Computed values

compound; space group; functional; result; experiment
LaCu5; F-43m; PET-OMAD-S (machine-learned potential); formation energy -0.04 eV/atom; LaCu5 (P6/mmm): formation enthalpy -75.7 kJ/mol (298 K)
HfTi2S2Se4; P3m1; r2SCAN+D3(BJ); "D(E) averaged from about 0.2 eV below to about 0.2 eV above EF 0.128 states/eV per atom; shear modulus (VRH average) 27.09 GPa; E_VRH 65.94 GPa; single-crystal elastic constant C11 133.8 GPa; single-crystal elastic constant C12 28.10 GPa; single-crystal elastic constant C13 10.03 GPa"; -